First-principles data

Within DFT (r2SCAN), Si(001) contacted by Sc₅Si₃, with segregated Zr is found to have an interface energy E_int of 0.59 J/m².
Ge(110) contacted by Y₂C was studied in DFT (r2SCAN), where its interface energy E_int equals -0.86 J/m².